barium titanium selenide (BaTiSe3) [#156], (11-20) facet, 6.8 Å thin film | HSE06 | EA: 3.4 eV
YSb4Te7 [#164], Sb_i⁰ center, 36-atom cell, chemical potentials of the pure elements | r2SCAN+D3(BJ) | formation energy E_f: 0.6 eV
ordered Nb2CSi0.5Ge0.5(11-20) surface [#187], 8.0 Å thin film | r2SCAN | E_vac − E_F: 4.0 eV
orthorhombic MnAl6, Ag_Mn center, 1/6 substitution | PBEsol | substitution energy E_sub: 1.9 eV
V7Rh(100) surface [#139], 8.4 Å thin film | HSE06 | DOS near E_F (about ±0.2 eV): 0.682 states/eV per atom
TiAg2Al(110) surface [#123], 6.3 Å thin film | MACE-MPA-0 (machine-learned potential) | surface energy per unit area: 1.1 J m⁻²
SrAuBi(11-20) surface [#187], 9.5 Å thin film | HLE17 | DOS near E_F (about ±0.2 eV): 0.154 states/eV per atom
NbSiC2 [#31] | HISS | calculated bandgap: 0.0 eV
FePt5(10-10) surface [#189], 4.1 Å thin film | PBEsol | E_vac − E_F: 5.3 eV
Cu4Al3(11-20) surface [#160], 6.8 Å thin film | HISS | calculated bandgap: 0.0 eV [experiment: bulk Cu4Al3 (monoclinic): band gap = 0 eV (metallic, no gap)]
CoPt3Ni3, (010) film, about 7 Å thick (on the ordered crystal's own axes) | BLYP | E_vac − E_F: 4.6 eV
hexagonal ditungsten trinitride, F_N center (3-fold site), 1/24 substitution | rVV10 | DOS near E_F (about ±0.4 eV): 0.353 states/eV per atom
MgVO3 [#63], Cl_O center (2-fold site), 1/18 substitution | r2SCAN+D3(BJ)-ATM | net magnetic moment of the simulation cell (spin only): 7 Bohr magnetons | highest spin moment of any atom: 1.559 Bohr magnetons
MgMnVP2O8F2 [#2], Va_P⁰ center, simulation box of 30 atoms | r2SCAN (remark: doubtful: the result may have an error that comes from the set-up or the analysis) | highest spin moment of any atom: 3.053 Bohr magnetons
Mg3Ag2Ga4Al2 [#164], Vac_Mg⁰ center (13-fold site), simulation box of 44 atoms | r2SCAN | DOS near E_F (about ±0.4 eV): 0.272 states/eV per atom
Sr2NiCu [R3m], (11-20) surface, 8.3 Å film | HISS | DOS near E_F (about ±0.2 eV): 0.531 states/eV per atom